DFT results

Compound	Space group	Case	Method	Remark	Result
WFeAl4 intermetallic	F222, no. 22	double counting: fixed, kelvin: 600	PBEsol+DMFT at 600 K with a fixed double counting	-	magnetic-ion share of the DMFT DOS at the gap edge where that share is smaller (0 if gapless or if a wide band sets the gap) 0.0 %
Sr3Bi2Mn2O9 (strontium bismuth manganese oxide)	Imm2, no. 44	-	DFT-r2SCAN	the magnetic order is undecided	largest site-resolved magnetic moment 3.09 μB; net magnetization 0.37 T; magnitude of the spin polarization at the Fermi level 50 %; FM stabilisation energy against the most favourable competing order 0.0 meV per magnetic atom
NaNiO3 (sodium nickel oxide)	P2/m, no. 10	-	r2SCAN+U	-	volume per atom 13 A^3/atom
cryolite-type Na3TiF6	-	-	DFT-r2SCAN	-	calculated minimum direct band gap 0.98 eV
Na3Mn(CO3)As	P21, no. 4	-	DFT-r2SCAN	-	D_calc 3.00 g/cc; energy above the convex hull of competing phases 65 meV/atom; cohesive energy of the solid 4.24 eV atom⁻¹
cubic trilithium nitride	-	-	DFT-r2SCAN	-	magnetization M 0.0 μ_B/atom
Tl2PtI6 (thallium platinum iodide)	P21/c, no. 14	-	r2SCAN+rVV10	-	volume per atom 36 A^3/atom
MgOs intermetallic	P4/mmm, no. 123	-	DFT-r2SCAN	the magnetic order is undecided	largest site-resolved magnetic moment 0.74 μB; net magnetization 0.30 T; magnitude of the spin polarization at the Fermi level 29 %; FM stabilisation energy against the most favourable competing order 0.7 meV per magnetic atom